InGaZnO4 quenched into the amorphous state at 270 K ps⁻¹, Ga atom (bonded to 4 O at 1.82 to 1.90 Å), non-defective cell, melt-quench realization 4
functional: r2SCAN with semicore states
remark: such values missed their lab check; a learned potential made the glass
gallium-71 quadrupolar coupling C_Q: -19.7 MHz

amorphous Ga2O3, Ga atom (bonded to 5 O at 1.81 to 2.04 Å), defect-free, quenched sample 2
functional: LAK on r2SCAN geometries
remark: such values missed their lab check; a learned potential made the glass
gallium-71 quadrupolar coupling C_Q: -27.3 MHz

non-crystalline In–Ga–Zn oxide with [In]:[Ga]:[Zn] = 1:3:2, Ga atom (bonded to 4 O at 1.81 to 1.89 Å) (the higher in coupling of 2 such), non-defective cell, melt-quench realization 7
functional: HSE06 on r2SCAN geometries
remark: such values missed their lab check; a learned potential made the glass; the sign means little, as η is near 1
gallium-71 quadrupolar coupling C_Q: 14.7 MHz